Simulation summary

Compound	Space group	Case	Functional	Result
Ca₂PdO₃	Immm, #71	-	r2SCAN	volumetric mass density 4.95 g/cm^3; E_compound − E_competing phases 60 meV per atom; E_coh 5.12 eV/atom
HfZr5C6	C2/m	interstitial Al	r2SCAN	binding energy (BE) of one additional Al atom -5.42 eV; intercalation voltage for one added Al atom -1.81 V; V(host + one Al atom) − V(host) 17.2 Å3; change in the cell's net magnetic moment due to a single aluminum interstitial 0.00 μB
TaFe	R3̄m, #166	-	r2SCAN	volumetric mass density 13.51 g/cm^3; E_compound − E_competing phases 1 meV per atom; E_coh 6.40 eV/atom; DOS(EF) 0.77 per eV per atom
BaGe(PO4)2	P-3	-	r2SCAN+rVV10	compression modulus 70 GPa
CsDySe₂	R3̄m, #166	-	r2SCAN	volumetric mass density 5.80 g/cm^3; E_compound − E_competing phases -89 meV per atom
Li2MoO4	R-3	-	HSE06	calculated smallest direct gap 6.00 eV; calculated band-gap energy (incl. SOC) 5.95 eV
AlTi4N3	P63/mmc	(10-10) surface	PBEsol	surface energy 2.01 J/m^2
NbSi (100) surface	Cmcm, #63	slab: large	BEEF-vdW, on RPBE's structures	BEEF-vdW nitrogen adsorption energy E_ads -2.34 eV